Simulation summary

DD-PBE0 on HSE06 geometries run on rutile (titania), point defect V_Ti, charge 0, spin 1, about C1 symmetry, nucleus: Ti with 6 O at 1.80 to 2.06 Å, 4.04 Å from the atom with the most spin (remark: the state is in doubt) finished: A_iso(⁴⁷Ti) = -0.37 MHz, axial component of the ⁴⁷Ti hyperfine tensor, (A∥ − a_iso)/2 = -0.11 MHz, spin density integrated over the atom's Voronoi cell = 0.001 electrons
PBEsol on HSE06 geometries run on baddeleyite-type hafnium dioxide, (H_i–Ti_Hf) defect complex, charge 0, spin 1/2, about C1 symmetry, nucleus: Ti with 7 O at 2.08 to 2.20 Å and 1 H at 2.20 Å, part of the defect and with the most spin (remark: transition-metal guests' couplings missed their lab check; much of the isotropic part may be the PAW potential's error; the orbital term is left out, and may be large) finished: A_iso(⁴⁷Ti) = 34.0 MHz